Relaxed structures from a DFT study of an ordered monolayer of the phosphonic acid C8H19O3P (R-PO(OH)2 → RPO3H* + ½ H2, R = octyl) on bare Pt(111)

They can include metastable forms, forms that only their symmetry keeps from distorting, and reference structures, such as a clean host or a free molecule. Many lattices were held, and may come from another functional. Learned potentials proposed many of the starting structures, and made any amorphous part.

A slab (8 C, 18 H, 3 O, 1 P and 12 Pt atoms), relaxed in rev-vdW-DF2 with the first 6 atoms held:
42
Lattice="-4.1634 2.4037 0 0 -4.8075 0 0 0 42" pbc="T T F"
Pt 0 -3.205 1
Pt -1.388 -0.801 1
Pt -2.776 1.603 1
Pt -2.776 -1.603 3.266
Pt 0 -1.603 3.266
Pt -1.388 0.801 3.266
Pt -4.147 -2.036 5.562
Pt -1.392 -2.037 5.614
Pt -2.794 0.364 5.56
Pt -2.77 -2.206 7.932
Pt -0.009 -2.206 7.938
Pt -1.39 0.19 7.865
O -2.965 -2.243 10.066
O -4.069 0.208 10.137
H -0.86 -3.575 10.546
O -1.577 0.541 10.723
P -3.046 1.188 10.729
H -0.324 -0.542 12.462
C -3.472 1.433 12.465
H -2.331 -1.544 12.597
H -3.531 0.44 12.947
C -2.486 -2.46 13.196
H -1.499 -2.956 13.255
H -3.944 -1.587 14.535
C -2.958 -2.089 14.602
H -1.807 -0.265 14.761
H -3.131 1.798 15.191
H -1.002 -1.687 15.429
C -1.985 -1.184 15.353
C -2.476 -0.806 16.75
H -3.456 -0.297 16.666
H -1.314 -3.799 16.953
H -2.668 -1.729 17.33
C -1.514 0.085 17.53
H -0.536 -0.428 17.623
H -2.997 0.982 18.816
C -2.031 0.453 18.921
H -0.827 -2.557 19.183
H -2.252 -0.472 19.481
C -1.062 -3.49 19.721
H -0.109 -4.017 19.895
H -1.477 -3.217 20.704

A slab (8 C, 18 H, 3 O, 1 P and 12 Pt atoms), relaxed in rev-vdW-DF2 with the first 6 atoms held:
42
Lattice="-4.1634 2.4037 0 0 -4.8075 0 0 0 42" pbc="T T F"
Pt 0 -3.205 1
Pt -1.388 -0.801 1
Pt -2.776 1.603 1
Pt -2.776 -1.603 3.266
Pt 0 -1.603 3.266
Pt -1.388 0.801 3.266
Pt -4.138 -2.394 5.531
Pt -1.372 -2.412 5.547
Pt -2.775 0.015 5.561
Pt -1.323 -0.779 7.787
Pt -2.716 -3.184 7.877
Pt -4.11 -0.771 7.865
O -0.047 -3.343 9.986
O -2.728 -3.074 10.077
H -2.011 0.215 10.491
P -3.066 -1.697 10.665
O -1.775 -0.749 10.682
C -3.516 -1.934 12.397
H -0.23 -0.196 12.39
H -0.378 -2.438 12.512
H -2.69 -2.475 12.891
C -3.828 -0.62 13.119
H -2.91 -0.008 13.186
H -1.154 -3.866 14.441
C -0.234 -3.255 14.519
H -1.255 -1.355 14.677
H -3.686 -1.458 15.112
C -0.548 -1.966 15.272
H -3.79 1.044 15.359
H -2.053 -2.818 16.57
C -1.13 -2.213 16.662
H -2.151 -0.316 16.862
H -0.425 -2.833 17.248
C -1.442 -0.939 17.441
H -0.519 -0.334 17.536
H -2.949 -1.797 18.727
C -2.018 -1.209 18.831
H -3.011 0.713 19.099
H -1.318 -1.853 19.393
C -2.3 0.059 19.63
H -1.376 0.638 19.791
H -2.727 -0.171 20.619

A slab (8 C, 18 H, 3 O, 1 P and 12 Pt atoms), relaxed in rev-vdW-DF2 with the first 6 atoms held:
42
Lattice="-4.1634 2.4037 0 0 -4.8075 0 0 0 42" pbc="T T F"
Pt 0 -3.205 1
Pt -1.388 -0.801 1
Pt -2.776 1.603 1
Pt -2.776 -1.603 3.266
Pt 0 -1.603 3.266
Pt -1.388 0.801 3.266
Pt -4.142 -2.399 5.543
Pt -1.379 -2.414 5.531
Pt -2.784 0.006 5.562
Pt -1.355 -0.8 7.785
Pt -2.743 -3.208 7.869
Pt -4.116 -0.8 7.874
O -0.082 -3.359 10.01
O -2.674 -3.148 10.049
H -0.206 -0.876 10.465
P -1.323 -2.748 10.664
O -1.153 -1.154 10.676
C -1.368 -3.254 12.396
H -1.362 0.452 12.38
H -3.505 1.771 12.644
H -0.425 -2.917 12.862
C -2.582 -2.741 13.174
H -2.579 -1.634 13.194
C -2.62 -3.292 14.599
H -2.57 0.409 14.557
H -0.604 -0.78 14.81
H -1.715 -2.971 15.15
C -3.866 1.924 15.379
H -3.91 -1.779 15.453
H -3.863 0.212 16.696
C -3.922 1.314 16.779
H -1.91 -1.013 16.996
H -3.025 1.62 17.349
C -1.009 -0.715 17.568
H -1.067 0.387 17.664
H -1.02 -2.45 18.852
C -1.055 -1.35 18.958
H -3.214 -1.234 19.238
H -0.143 -1.071 19.514
C -2.288 -0.953 19.764
H -2.319 0.137 19.926
H -2.301 -1.438 20.753

A slab (16 C, 36 H, 6 O, 2 P and 28 Pt atoms), relaxed in rev-vdW-DF2 with the first 14 atoms held:
88
Lattice="-9.7146 -2.4037 0 0 -4.8075 0 0 0 42" pbc="T T F"
Pt -6.939 -5.609 1
Pt -4.163 -5.609 1
Pt -8.327 -3.205 1
Pt -5.551 -3.205 1
Pt -2.776 -3.205 1
Pt 0 -3.205 1
Pt -1.388 -0.801 1
Pt -8.327 -6.41 3.266
Pt -6.939 -4.006 3.266
Pt -4.163 -4.006 3.266
Pt -1.388 -4.006 3.266
Pt -5.551 -1.603 3.266
Pt -2.776 -1.603 3.266
Pt 0 -1.603 3.266
Pt -1.651 -2.536 5.538
Pt -0.247 -0.159 5.528
Pt -8.578 -4.975 5.558
Pt -3.036 -4.959 5.594
Pt -5.821 -4.94 5.573
Pt -4.419 -2.567 5.554
Pt -7.189 -2.547 5.635
Pt -0.709 -3.624 7.839
Pt -9.076 -3.619 7.877
Pt -3.498 -3.645 7.889
Pt -4.911 -1.232 7.865
Pt -2.094 -1.225 7.893
Pt -7.692 -6.045 7.964
Pt -6.306 -3.641 7.971
O -3.461 -3.53 10.04
O -1.887 -1.441 10.037
O -7.894 -5.814 10.22
O -6.242 -3.802 10.161
H -4.148 -5.034 10.446
O -4.384 -1.204 10.547
H -8.459 -2.482 10.577
P -3.099 -2.157 10.637
O -8.736 -3.457 10.665
P -7.483 -4.444 10.791
H -1.668 -4.299 11.907
H -0.671 -2.916 12.349
C -2.794 -2.492 12.372
H -6.104 -1.637 12.531
C -7.268 -4.617 12.59
C -1.611 -3.441 12.601
H -3.729 -2.939 12.756
H -8.236 -5.018 12.945
H -5.153 -5.003 12.852
H -2.653 -1.535 12.902
H -7.195 -3.591 12.997
C -6.115 -5.491 13.09
H -0.483 -0.948 13.718
C -1.6 -3.925 14.049
H -9.207 -6.792 14.228
H -2.569 -4.42 14.265
C -0.467 -4.884 14.401
H -5.05 -2.784 14.518
C -6.2 -5.765 14.597
H -1.563 -3.054 14.731
H -7.169 -6.248 14.827
H -4.093 -1.352 14.909
C -5.064 -1.846 15.107
H -6.204 -4.807 15.153
H -9.134 -4.775 15.643
C -0.561 -0.541 15.854
H -1.538 -1.042 16.008
H -8.177 -3.381 16.15
C -9.155 -3.881 16.297
H -3.989 -4.021 16.422
H -0.578 -4.462 16.517
C -5.152 -2.202 16.592
H -6.119 -2.702 16.794
H -3.042 -2.603 16.876
C -4.011 -3.111 17.054
H -5.158 -1.277 17.199
H -8.111 -6.147 17.583
C -9.29 -4.319 17.756
H -0.551 -2.421 17.888
H -7.186 -4.737 18.137
C -8.163 -5.242 18.212
H -2.893 -5.328 18.338
H -9.326 -3.423 18.403
C -4.104 -3.521 18.524
H -5.065 -4.039 18.696
H -1.982 -3.9 18.871
C -2.949 -4.421 18.963
H -4.132 -2.614 19.156
H -8.294 -5.564 19.257
H -3.058 -4.741 20.011

A slab (16 C, 36 H, 6 O, 2 P and 28 Pt atoms), relaxed in rev-vdW-DF2 with the first 14 atoms held:
88
Lattice="-5.5512 -4.8075 0 1.3878 -7.2112 0 0 0 42" pbc="T T F"
Pt -4.163 -10.416 1
Pt -2.776 -8.012 1
Pt 0 -8.012 1
Pt -4.163 -5.609 1
Pt -1.388 -5.609 1
Pt -2.776 -3.205 1
Pt 0 -3.205 1
Pt -4.163 -8.814 3.266
Pt -1.388 -8.814 3.266
Pt -2.776 -6.41 3.266
Pt 0 -6.41 3.266
Pt -4.163 -4.006 3.266
Pt -1.388 -4.006 3.266
Pt 0 -1.603 3.266
Pt -2.784 -9.417 5.539
Pt -1.354 -7.03 5.549
Pt -1.367 -2.23 5.542
Pt -4.165 -11.821 5.596
Pt -4.182 -7.019 5.567
Pt -2.807 -4.634 5.554
Pt 0.018 -4.616 5.565
Pt -2.772 -7.482 7.833
Pt -1.4 -5.093 7.849
Pt -2.772 -2.695 7.819
Pt -4.16 -9.864 7.885
Pt -0.046 -7.473 7.909
Pt -4.125 -5.087 7.915
Pt -0.029 -2.681 7.917
O -4.133 -9.786 9.967
O 0.05 -7.6 10.112
O -4.306 -5.288 10.104
O -0.104 -2.649 10.075
H -1.382 -7.871 10.46
H -3.562 -4.098 10.645
P -0.067 -1.188 10.567
O -2.399 -7.941 10.69
P -3.034 -9.356 10.921
O -3.216 -3.167 10.947
H 0.069 -5.818 12.043
H -0.322 -4.115 11.967
C -0.051 -1.151 12.395
C -3.819 -9.319 12.546
C 0.241 -4.857 12.556
H -0.767 -7.97 12.687
H -4.812 -6.659 12.716
H -5.256 -4.949 12.679
H -1.735 -2.47 12.722
H -3.642 -8.321 12.982
C -1.4 -1.475 13.058
H -3.258 -10.027 13.182
H -1.909 -6.262 13.696
H -2.349 -4.554 13.663
C -0.238 -4.918 13.999
C -1.704 -5.289 14.183
H -0.047 -3.944 14.489
H 0.387 -5.643 14.557
C -1.409 -1.429 14.594
H -2.143 -8.267 14.726
H -3.097 -2.764 14.748
H 0.282 -7.638 14.947
H -0.66 -2.13 15.002
C -1.412 -8.985 15.143
H -3.736 -6.701 15.526
H -4.178 -4.991 15.524
C -2.048 -5.354 15.667
C -3.489 -5.724 15.988
H -1.813 -4.378 16.132
H -1.37 -6.08 16.156
H -3.712 -8.649 16.635
H -3.271 -10.354 16.657
C -1.575 -9.008 16.665
C -3.003 -9.369 17.086
H -1.304 -8.024 17.092
H -2.257 -2.522 17.113
H 0.128 -2.359 17.43
H -0.336 -0.649 17.439
C -3.738 -5.791 17.495
H -3.028 -6.509 17.942
C -5.168 -6.181 17.852
H -3.493 -4.811 17.943
C -3.219 -9.408 18.6
H 0.668 -6.014 18.621
H 0.167 -4.311 18.559
H 0.227 -1.423 18.941
H -2.983 -8.418 19.03
C 0.908 -5.004 18.989
H -2.497 -10.112 19.055
H 0.77 -5.005 20.081

A slab (16 C, 36 H, 6 O, 2 P and 28 Pt atoms), relaxed in rev-vdW-DF2 with the first 14 atoms held:
88
Lattice="-9.7146 -2.4037 0 0 -4.8075 0 0 0 42" pbc="T T F"
Pt -6.939 -5.609 1
Pt -4.163 -5.609 1
Pt -8.327 -3.205 1
Pt -5.551 -3.205 1
Pt -2.776 -3.205 1
Pt 0 -3.205 1
Pt -1.388 -0.801 1
Pt -8.327 -6.41 3.266
Pt -6.939 -4.006 3.266
Pt -4.163 -4.006 3.266
Pt -1.388 -4.006 3.266
Pt -5.551 -1.603 3.266
Pt -2.776 -1.603 3.266
Pt 0 -1.603 3.266
Pt -2.759 -4.461 5.543
Pt -4.203 -2.053 5.537
Pt -1.366 -2.051 5.522
Pt -9.701 -6.845 5.585
Pt -8.305 -4.423 5.6
Pt -5.576 -4.444 5.57
Pt -6.957 -2.023 5.652
Pt -9.706 -4.629 7.842
Pt -2.78 -2.269 7.825
Pt -4.142 -4.669 7.86
Pt -1.433 -4.661 7.89
Pt -6.921 -4.601 7.982
Pt -8.291 -2.188 7.986
Pt -5.503 -2.248 7.955
O -0.251 -2.36 10.067
O -8.552 -6.841 10.201
O -1.395 -4.734 10.178
O -6.874 -4.489 10.153
O -5.23 -2.459 10.21
H -0.914 -1.634 10.288
H -4.647 -5.794 10.522
O -4.364 -4.819 10.586
P -0.186 -3.89 10.624
P -5.628 -3.842 10.754
H -1.702 -1.93 12.14
C -0.323 -3.61 12.398
C -5.795 -3.713 12.557
H -2.481 -3.452 12.569
H -6.995 -1.911 12.568
H -9.132 -5.455 12.691
H -7.914 -3.388 12.832
C -1.592 -2.829 12.776
H -5.83 -4.747 12.949
H -0.292 -4.585 12.913
H -4.832 -3.285 12.897
C -6.964 -2.884 13.091
H -2.744 -5.397 13.914
C -1.563 -2.375 14.235
H -0.608 -1.846 14.426
H -3.682 -1.981 14.46
C -6.858 -2.675 14.608
C -2.721 -1.452 14.609
H -8.056 -5.685 14.651
H -5.893 -2.18 14.833
H -1.554 -3.255 14.905
H -8.96 -2.347 15.028
H -6.816 -3.658 15.118
C -7.992 -6.644 15.2
H -3.782 -3.949 15.769
C -2.63 -0.955 16.05
H -1.659 -0.441 16.195
H -4.736 -5.333 16.305
C -3.764 -4.821 16.451
H -9.046 -4.545 16.635
C -7.844 -6.343 16.692
H -2.611 -1.822 16.737
H -6.877 -5.83 16.867
H -0.23 -3.592 17.085
C -8.979 -5.474 17.236
H -7.792 -2.482 17.264
H -4.84 -2.52 17.639
C -3.658 -4.336 17.897
H -2.687 -3.823 18.033
H -5.771 -3.916 18.219
C -4.798 -3.403 18.298
H -3.634 -5.21 18.574
H -0.374 -0.918 18.628
C -8.832 -5.105 18.712
H -7.877 -4.567 18.859
H -1.231 -2.383 19.152
C -0.273 -1.841 19.223
H -8.757 -6.028 19.316
H -4.691 -3.047 19.334
H -0.132 -1.55 20.275

A slab (16 C, 36 H, 6 O, 2 P and 28 Pt atoms), relaxed in rev-vdW-DF2 with the first 14 atoms held:
88
Lattice="-9.7146 -2.4037 0 0 -4.8075 0 0 0 42" pbc="T T F"
Pt -6.939 -5.609 1
Pt -4.163 -5.609 1
Pt -8.327 -3.205 1
Pt -5.551 -3.205 1
Pt -2.776 -3.205 1
Pt 0 -3.205 1
Pt -1.388 -0.801 1
Pt -8.327 -6.41 3.266
Pt -6.939 -4.006 3.266
Pt -4.163 -4.006 3.266
Pt -1.388 -4.006 3.266
Pt -5.551 -1.603 3.266
Pt -2.776 -1.603 3.266
Pt 0 -1.603 3.266
Pt -9.692 -6.819 5.555
Pt -8.313 -4.409 5.582
Pt -5.574 -4.418 5.624
Pt -2.813 -4.427 5.552
Pt -6.955 -2.009 5.588
Pt -4.157 -2.019 5.565
Pt -1.38 -2.019 5.552
Pt -1.393 -4.62 7.841
Pt -4.15 -4.596 7.925
Pt -8.337 -2.178 7.932
Pt -5.55 -2.199 7.893
Pt -2.763 -2.215 7.915
Pt -0.032 -2.177 7.879
Pt -6.918 -4.595 7.973
O -7.126 -4.689 10.135
O -4.146 -4.598 10.093
O -8.483 -2.107 10.082
O -9.654 -4.621 10.285
O -2.461 -2.627 10.35
H -0.885 -2.572 10.442
H -4.661 -1.271 10.508
P -8.332 -5.49 10.626
O -4.953 -2.233 10.668
P -3.762 -3.283 10.806
H -2.57 -0.759 12.168
C -8.308 -5.596 12.431
H -7.092 -2.58 12.399
C -3.701 -3.744 12.546
H -9.287 -6.027 12.715
H -8.283 -4.566 12.83
H -4.687 -4.193 12.767
H -1.596 -4.225 12.761
H -6.209 -5.941 12.865
C -2.574 -4.726 12.885
C -7.175 -6.462 12.997
H -3.627 -2.825 13.151
H -1.539 -2.239 14.06
C -2.719 -5.242 14.316
H -6.214 -3.807 14.422
H -3.701 -0.939 14.415
C -7.395 -1.998 14.472
H -8.376 -2.502 14.58
H -0.638 -0.873 14.723
C -1.617 -1.39 14.767
H -2.763 -4.384 15.014
H -5.328 -2.389 14.994
H -7.468 -5.876 15.072
C -6.308 -2.902 15.054
H -0.642 -3.696 16.028
H -2.836 -2.436 16.207
C -1.861 -1.909 16.183
H -5.348 -5.116 16.416
H -7.541 -3.858 16.548
C -6.569 -3.329 16.498
H -9.518 -4.711 16.72
C -0.774 -2.839 16.716
H -1.974 -1.05 16.87
C -5.478 -4.233 17.073
H -4.508 -3.698 17.051
H -6.682 -2.432 17.137
H -9.504 -2.714 18.012
H -2.038 -3.903 18.101
C -1.076 -3.357 18.123
H -4.485 -1.663 18.422
H -6.726 -5.249 18.509
C -5.765 -4.703 18.499
C -9.695 -6.667 18.682
H -8.746 -6.115 18.788
H -1.233 -2.498 18.801
C -4.662 -5.595 19.069
H -3.709 -5.046 19.148
H -5.91 -3.822 19.152
H -0.246 -4.663 19.673
H -4.917 -5.964 20.074

A slab (8 C, 18 H, 3 O, 1 P and 16 Pt atoms), relaxed in rev-vdW-DF2 with the first 8 atoms held:
46
Lattice="-5.5512 0 0 0 -4.8075 0 0 0 42" pbc="T T F"
Pt -2.776 -3.205 1
Pt 0 -3.205 1
Pt -4.163 -0.801 1
Pt -1.388 -0.801 1
Pt -4.163 -4.006 3.266
Pt -1.388 -4.006 3.266
Pt -2.776 -1.603 3.266
Pt 0 -1.603 3.266
Pt -4.325 -2.491 5.549
Pt -1.534 -2.525 5.547
Pt -2.924 -0.107 5.525
Pt -0.142 -0.099 5.623
Pt -3.22 -3.497 7.833
Pt -0.48 -3.506 7.936
Pt -4.615 -1.092 7.919
Pt -1.863 -1.089 7.853
O -4.371 -1.331 10.033
O -0.533 -3.311 10.132
H -0.969 -0.02 10.668
P -5.548 -2.001 10.758
O -1.204 -0.974 10.914
H -3.964 -4.234 11.804
H -2.917 -2.852 12.127
C -5.019 -2.426 12.425
C -3.818 -3.38 12.491
H -0.352 -2.876 12.914
H -4.812 -1.483 12.961
H -2.537 -0.887 13.425
H -1.5 -4.337 13.838
C -3.618 -3.879 13.925
C -2.445 -0.032 14.121
H -4.549 -4.381 14.257
H -3.497 -3.012 14.603
H -1.218 -2.335 15.138
H -0.218 -0.946 15.566
C -2.343 -0.532 15.563
C -1.161 -1.466 15.822
H -3.283 -1.053 15.831
H -2.279 -4.472 16.248
H -5.425 -3.732 16.828
C -1.085 -1.966 17.265
H -4.487 -2.323 17.368
C -5.431 -2.872 17.519
H -2.018 -2.508 17.51
H -1.05 -1.099 17.95
H -5.426 -3.267 18.547

A slab (8 C, 18 H, 3 O, 1 P and 16 Pt atoms), relaxed in rev-vdW-DF2 with the first 8 atoms held:
46
Lattice="2.7756 4.8075 0 -2.7756 4.8075 0 0 0 42" pbc="T T F"
Pt 0 1.603 1
Pt -1.388 4.006 1
Pt 1.388 4.006 1
Pt 0 6.41 1
Pt 0 3.205 3.266
Pt -1.388 5.609 3.266
Pt 1.388 5.609 3.266
Pt 0 8.012 3.266
Pt -1.387 2.409 5.537
Pt -1.38 7.22 5.543
Pt 0.002 9.609 5.544
Pt 0.001 4.792 5.577
Pt 0.015 1.635 7.807
Pt 0.014 6.447 7.821
Pt -1.361 4.043 7.898
Pt 1.396 4.047 7.91
O -1.469 3.878 10.004
O 1.482 3.994 10.039
H 0.122 1.711 10.389
P 0.034 9.136 10.748
O 0.115 1.074 11.15
H -0.297 7.276 12.108
H -0.604 3.219 12.337
C 0.026 8.307 12.342
H 2.008 3.953 12.962
C -1.393 3.476 13.062
H -1.155 4.483 13.453
H 1.008 6.293 13.793
H 0.681 1.884 14.024
C -1.393 2.448 14.195
C -0.017 2.212 14.817
H 0.662 7.559 14.979
H 0.387 3.167 15.21
H 2.292 5.038 15.538
H -0.763 5.341 15.747
C -0.048 1.17 15.935
C -1.455 5.677 16.544
H -0.737 1.506 16.734
H -1.019 6.612 16.948
H -1.945 3.694 17.247
H 0.573 3.972 17.459
C -1.5 4.623 17.651
C -0.123 4.318 18.24
H -2.183 4.963 18.451
H 0.319 5.218 18.699
H -0.173 3.537 19.015

A slab (8 C, 18 H, 3 O, 1 P and 16 Pt atoms), relaxed in rev-vdW-DF2 with the first 8 atoms held:
46
Lattice="-5.5512 0 0 0 -4.8075 0 0 0 42" pbc="T T F"
Pt -2.776 -3.205 1
Pt 0 -3.205 1
Pt -4.163 -0.801 1
Pt -1.388 -0.801 1
Pt -4.163 -4.006 3.266
Pt -1.388 -4.006 3.266
Pt -2.776 -1.603 3.266
Pt 0 -1.603 3.266
Pt -4.29 -2.496 5.521
Pt -2.897 -0.108 5.548
Pt -0.138 -0.075 5.544
Pt -1.505 -2.49 5.626
Pt -3.188 -3.447 7.846
Pt -4.548 -1.05 7.823
Pt -0.396 -3.445 7.91
Pt -1.814 -1.05 7.945
O -0.074 -3.742 9.988
O -1.856 -0.858 10.146
P -1.188 -4.428 10.799
H -2.128 -2.422 10.788
O -2.29 -3.341 11.177
H -5.384 -1.084 12.011
H -4.45 -3.511 12.309
C -0.442 -0.216 12.326
C -5.113 -3.995 13.046
H -1.247 -0.603 12.979
H -0.193 -3.204 13.492
H -3.668 -0.664 13.664
H -2.652 -3.206 14.049
C -4.253 -4.652 14.128
C -3.297 -3.678 14.817
H -4.903 -0.327 14.885
H -3.875 -2.855 15.278
H -1.851 -0.366 15.414
H -0.806 -2.91 15.821
C -2.425 -4.348 15.879
C -1.458 -3.391 16.577
H -3.075 -0.018 16.639
H -2.029 -2.57 17.051
H -0.024 -0.093 17.158
C -0.587 -4.076 17.632
H -4.505 -2.629 17.588
C -5.167 -3.118 18.323
H -1.241 -4.551 18.387
H -0.159 -2.322 18.859
H -4.529 -3.64 19.052
